Computed values

According to AM05, Hf1 N3 Ti2 (space group I4/mmm) (remark: doubtful: it includes the strain energy of another functional's geometry) has a formation energy from the elements of -2.0 eV/atom.

At the LAK level, tin on the zirconium site (Sn_Zr) in N3 V1 Zr2 (space group P-3m1) (12.5% Sn) (remark: doubtful) shows an average DOS within approximately ±0.4 eV of the Fermi level of 0.447 states/eV per atom.

According to WC, the (10-10) surface of NiAs-type CrSb (space group P63/mmc) (3.4 Å film) has an average DOS within approximately ±0.2 eV of the Fermi level of 0.971 states/eV per atom, a spin polarisation in the vicinity of the Fermi level of 19.85 % and a maximum atom-resolved spin moment of 3.547 μ_B.

At the PBEsol level, Ag1 Li2 Sn1 (space group Fm-3m) shows an average DOS within approximately ±0.4 eV of the Fermi level of 0.292 states/eV per atom.